When fluorine substituting for oxygen in amorphous indium gallium zinc oxide (In:Ga:Zn = 1:2:1) (at an O site originally bonded to Ga at 1.88 Å, Zn at 2.03 Å, Zn at 2.12 Å, In at 2.32 Å) is calculated with r2SCAN (remark: a learned potential made the glass; not checked against measurements; one site in one model; in a larger cell the conduction band may take its electrons; includes a lasting rearrangement of the glass), the (+1/-1) charge transition level below the CBM is -0.68 eV.
When a 3-layer stack of MoSe2 in AbA BcB CaC stacking (sites lettered from the bottom, anions in capitals, in an applied vertical field D/ε0, positive upward, atoms held fixed, steps are vacuum above minus below, without the applied field's own drop) is calculated with HSE06 on r2SCAN+rVV10 geometries (remark: not checked against measurements), the electrostatic potential difference at -2 V/nm (above minus below, excluding the applied field's own drop) is -3413.2 mV, the electrostatic potential difference at 0 V/nm (above minus below, excluding the applied field's own drop) is -94.5 mV and the electrostatic potential difference at 2 V/nm (above minus below, excluding the applied field's own drop) is 3223.8 mV.
When B on Si's site next to interstitial C in diamond cubic Si [Fd-3m] (in its lowest form at each charge) is calculated with HSE06 (remark: a charge isn't stable at this strain), the change in defect formation energy at -2% biaxial strain in the (001) plane, most favorable orientation, charge state +1, Fermi level at the VBM is 10 meV and the change in defect formation energy at +2% biaxial strain in the (001) plane, most favorable orientation, charge state +1, Fermi level at the VBM is 202 meV.
We ran RPBE on interstitial O at the asymmetric 48.9° grain boundary (1 -4 0)/(-10 -2 7) (Σ51) in bcc Mo (site ranked 63 of 121 from the most stable by a learned potential, 0.81 solute atoms per nm²) (remark: not checked against measurements) and found that its solute energy relative to that at its most favourable site in bulk Mo (negative values indicate a segregation tendency) is -1.65 eV.
We ran HSE06 on r2SCAN+rVV10 geometries on the polar orthorhombic phase (Pca21) of bulk Hf0.5Zr0.5O2 (ordered alloy, at +1% biaxial strain in its (111) plane) (remark: not checked against measurements) and found that its calculated electronic band gap is 5.73 eV.
When the reaction C2H5I(g) + e⁻ → CH2ICH2⁺(g, rearranged) + H⁻(g) + e⁻ (parent molecule: iodoethane) is calculated with B2GP-PLYP-D3(BJ)//ωB97X-D3(BJ) (remark: not checked against measurements), the thermochemical threshold Eth(0 K) is 10.80 eV.
When the reaction SiI2* → SiI* + I* on Ru/Si-terminated CsCl-type RuSi(110) is calculated with rev-vdW-DF2 (remark: not checked against measurements), the energy change of the surface reaction, each species adsorbed on its own is -0.39 eV.
We ran rev-vdW-DF2 on adsorbed NH3 + adsorbed O → adsorbed NH2 + adsorbed OH on Si-terminated CoSi2(111) (remark: not checked against measurements) and found that its energy change of the surface reaction, each species adsorbed on its own is -0.56 eV.
When the elementary step SiCl2N(CH3)2* → N(CH3)2* + SiCl2* on Si-terminated RhSi(011) in the MnP structure (b < a < c setting) is calculated with harmonic transition-state theory on rev-vdW-DF2 (remark: this method missed its lab check on barriers), the lg(k_fwd/s⁻¹) at 200 °C is 9.1, the lg(k_fwd/s⁻¹) at 300 °C is 9.8, the lg(k_fwd/s⁻¹) at 400 °C is 10.3 and the log10 kb (s⁻¹ per site, unit coverages) at 300 °C is 9.6.
We ran rev-vdW-DF2 on Ru(Me-amd)2 adsorbed on Ru(10-11) (Me-amd: N,N'-dimethylacetamidinate) and found that its Bader charge on the adsorbate (net) is -0.76 e, its work function change upon adsorption at one adsorbate per 1.59 nm² is -1.35 eV and its highest harmonic vibrational frequency of the adsorbate is 3035 1/cm.
When dissociative electron attachment to gas-phase MoClI yielding I⁻ and MoCl is calculated with ωB97M-V//ωB97X-D3(BJ) (remark: not checked against measurements), the thermochemical threshold Eth(0 K) is -0.36 eV.
We ran PBE0-D3(BJ) on the gas-phase reaction CH3C(CH2)CCH → CH2CCCH + CH3 and found that its molar reaction enthalpy at 298 K is 363.7 kJ mol⁻¹ and its reaction entropy at 298 K and 1 bar is 172 J/(mol K).
We ran HSE06 on Mn substituting for In in bixbyite In2O3 (charge 0, spin 2, on the In site with 6 O at a mean 2.19 Å, about C2 symmetry, nucleus: O with 3 In at 2.10 to 2.18 Å and 1 Mn at 2.30 Å, 2.3 Å from the atom with the most spin, mean of 2 alike) and found that its atomic p spin population ρp (PAW sphere) is 0.038 electrons.
When the gas-phase dissociative ionization e⁻ + Ti(OMe)4(OH2) → Ti(OMe)3(OH2)⁺ + OCH3 + 2 e⁻ is calculated with r2SCAN-D4//ωB97X-D3(BJ) (remark: not checked against measurements), the thermochemical threshold Eth(0 K) is 9.06 eV.
When a C atom (in C6H6N; bonded to H and 2 C; one of 4 alike) of the adsorbed product of the step OH* + aniline → NHPh* + H2O on hydroxylated monoclinic ZrO2(-111), with 4.5 bridging OH per nm² (coverage 0.75 per nm²) is calculated with PBEsol ΔSCF on r2SCAN+rVV10 geometries (remark: its lab check passed, but had no case like this; the product may have lower forms), the C 1s binding energy (referenced to the vacuum level of the adsorbate-free surface, calibrated to one measured line) is 288.86 eV.
When Bi2PdO4 [I4cm] (r2SCAN structure) is calculated with r2SCAN + Boltzmann transport with a constant mean free path (remark: this method missed its lab check; it has a gap, or nearly one, in some functional, so may be no metal), the apparent carrier density 1/(e·abs(⟨RH⟩)) at 295 K is 0.529 ×10²² cm⁻³ and the μH/λ at 295 K (mean free path λ in nm) is 1.68 cm2/V·s.
We ran ωB97M-V/SMD//B3LYP-D4 on the third transition state in the aqueous cleavage of the Hf-O bond of Hf(OH)3-OTi(OH)3 (a cluster model of doped or mixed HfO2) by F⁻ (3 further explicit waters, etchant at 1 mol/L, a path on which the metal first binds the new group; at this point: Hf-O breaks) and found that its Hf-O WBO (bond to leaving group) is 0.05, its central Hf atomic charge (IAO) is 1.81 e and its IAO charge on the leaving O is -0.81 e.
When an O atom (bonded to 2 In and 2 Zn; 3.80 Å from the defect) at interstitial H (charge +1; as a hydroxyl; nearest metals Zn at 2.4 Å, Zn at 2.5 Å, Zn at 2.7 Å, Ga at 2.9 Å and In at 2.9 Å) in amorphous InGaZnO_x (In/Ga/Zn molar ratio 1/3/6) is calculated with LAK on r2SCAN geometries (remark: such values missed their lab check; a learned potential made the glass), the ¹⁷O C_Q is 2.00 MHz.
When a free pair of neutral lithium and silver atoms (lowest electronic state found, relative to the separate atoms) is calculated with scalar-relativistic CCSD(T) (remark: not checked against measurements), the interatomic potential at 1.4 Å is 3.748 eV, the interatomic potential at 1.5 Å is 1.933 eV, the interatomic potential at 1.6 Å is 0.672 eV, the interatomic potential at 1.8 Å is -0.837 eV and the interatomic potential at 2 Å is -1.560 eV.
When H substituting for N in zinc blende BN (charge +2) is calculated with r2SCAN, the distance between H and its nearest B neighbour is 1.45 Å, the H–B stretching force constant for the nearest B atom is -1.5 eV/Å², the H–B distance (2nd to 4th nearest B atoms) is 1.91 Å and the k_stretch(H–B) for the 2nd–4th closest B atoms to H is -3.1 eV/Å².
We ran PBEsol on rescaled r2SCAN geometries on an additional F atom in a-Ru50Ta50 (in one cell, at the highest saddle of the easiest endless path, with nearby atoms Ta 2.08, Ta 2.08, Ta 2.17, Ta 2.57, Ta 2.63 Å away, without zero-point energy) (remark: not checked against measurements; for H in metallic glasses such barriers are mostly above the measured ones; a learned potential made the glass) and found that its overall activation barrier per atom for permeation from F2 in the gas phase is -0.20 eV and its diffusion activation energy is 1.39 eV.
We ran r2SCAN with semicore states on a Ga atom (bonded to 4 O at 1.84 to 1.92 Å) in a-Ga-Zn-O (cation ratio Ga:Zn = 1:1) (defect-free, quenched sample 2) (remark: such values missed their lab check; a learned potential made the glass) and found that its C_Q(⁷¹Ga) is 21.5 MHz.
When V_Hf-V_Si divacancy in HfSi [No. 62] is calculated with PBEsol (remark: the same calculation in r2SCAN missed its lab check on diffusion in compounds), the defect formation energy (effective), E_f^eff, for the on-stoichiometry crystal at 300 °C is 4.10 eV.
We ran DD-r2SCAN on Hf substituting for Al in θ-Al2O3 (in its lowest form at each charge) (remark: the supercell may bias an open shell's anisotropy; not checked against measurements) and found that its slope of the defect formation energy versus biaxial strain in the (001) plane (tensile positive) for charge state 0 is -310 meV/% and its dE_f/dε (uniaxial stress ∥ [100], tensile ε > 0, q = 0) is -76 meV/%.